Simulation summary

Q: What does r2SCAN shifted to the HSE06 gap give for trigonal RhZnNaF$_{6}$ [P-31c]?
A: The ordinary refractive index at 589 nm is 1.58 and the c-axis refractive index at 589 nm is 1.53.

Task: estimate the r2SCAN result for MgMnN2 [R-3m].
Answer: maximum integrated spin magnetization within an atomic sphere 2.56 μB

Q: What does r2SCAN give for tetragonal Ga$_{2}$MnBaGe [P4/mmm]?
A: The average partial charge on barium by Bader partitioning is 1.13 e, the average partial charge on manganese by Bader partitioning is 0.12 e, the average partial charge on gallium by Bader partitioning is -0.28 e and the average partial charge on germanium by Bader partitioning is -0.70 e.

Q: What does r2SCAN+U give for trigonal NpInCdBr$_{6}$ [P-31c]?
A: The average partial charge on cadmium by Bader partitioning is 1.10 e, the average partial charge on indium by Bader partitioning is 0.79 e, the average partial charge on neptunium by Bader partitioning is 2.01 e and the average partial charge on bromine by Bader partitioning is -0.65 e.

Q: What does r2SCAN+rVV10 give for monoclinic PdCu$_{2}$AgCl$_{8}$ [P2/m]?
A: The magnetic moment per atom is 0.00 Bohr magnetons per atom.

Q: What does r2SCAN give for monoclinic In$_{3}$Ag$_{2}$Sr [C2/m]?
A: The resistivity × MFP, worst axis is 41.2 ×10⁻¹⁶ Ω m².

Q: What does r2SCAN give for tetragonal Fe$_{3}$Er$_{2}$Si$_{5}$ [P4/mnc] (remark: metallic, and in good metals electrons carry most of the heat)?
A: The ratio of bulk to shear moduli (K/G) is 1.28, the longitudinal acoustic velocity is 6.19 km s⁻¹, the transverse sound velocity is 3.83 km s⁻¹, the average elastic wave velocity v$_{m}$ is 4.22 km s⁻¹, the Θ$_{D}$ is 518 K and the minimum lattice contribution to the thermal conductivity is 1.3 W m⁻¹ K⁻¹.

Q: What does r2SCAN+U give for rhombohedral NiTi$_{3}$V$_{2}$P$_{6}$O$_{24}$ [R3]?
A: The splitting between the top valence band and the next same-spin band is 0.00 eV and the depth of the opposite-spin valence-band top below the VBM is 1.85 eV.

Task: estimate the r2SCAN result for tetragonal CdBaAsF [P4/nmm].
Answer: energy spacing of the two uppermost valence bands 0.00 eV

Q: What does HSE06 give for Cu2BSe3 [Cmc21]?
A: The theoretical energy gap is 0.00 eV.

Task: estimate the r2SCAN result for tetragonal In$_{2}$CdIrRb [P4/mmm].
Answer: intensity reflection coefficient at 450 nm 46 %, intensity reflection coefficient at 550 nm 42 %, intensity reflection coefficient at 633 nm 41 % and intensity reflection coefficient at 650 nm 41 %

Q: What does r2SCAN+rVV10 give for tetragonal RhRbAs [P4/nmm]?
A: The interband ε$_{2}$ averaged over 800–2500 nm is 12.

Q: What does r2SCAN+rVV10 give for rhombohedral BiAg$_{2}$CsCl$_{6}$ [R3]?
A: The average electron effective mass is 1.20 m₀.

Q: What does r2SCAN give for Sc3RhPd2Sn3 [P-62m]?
A: The interband contribution to ε$_{2}$ at 0.5 eV is 1.4, the interband contribution to ε$_{2}$ at 0.75 eV is 3.8, the interband contribution to ε$_{2}$ at 1 eV is 14, the interband contribution to ε$_{2}$ at 1.25 eV is 26, the interband contribution to ε$_{2}$ at 1.5 eV is 19 and the interband contribution to ε$_{2}$ at 2 eV is 27.

Q: What does r2SCAN give for hexagonal InZn$_{3}$Ni$_{2}$ [P6/mmm]?
A: The main component V$_{zz}$ of the EFG tensor at Ni is 0.99 ×10²¹ V/m², the EFG asymmetry (Ni) is 0.00, the size of the Ni NMR quadrupolar coupling C$_{Q}$ is 3.87 MHz, the highest-frequency Ni NQR line is 1.94 MHz, the main component V$_{zz}$ of the EFG tensor at Zn is 8.70 ×10²¹ V/m² and the EFG asymmetry (Zn) is 0.11.

Task: estimate the r2SCAN+U result for monoclinic Co$_{3}$K$_{4}$F$_{12}$ [C2/m].
Answer: N$_{v}$ at 300 K 1.3e+21 cm⁻³, splitting between the top valence band and the next same-spin band 0.00 eV and depth of the opposite-spin valence-band top below the VBM 0.87 eV